First-principles data

## dissociative electron ionisation of an isolated TaH2 molecule giving neutral TaH, H⁺ and 2 outgoing electrons
B2GP-PLYP-D3(BJ)//ωB97X-D3(BJ) results
remark: not checked against measurements; a ground state's spin is unsure
thermodynamic threshold energy at 0 K: 16.27 eV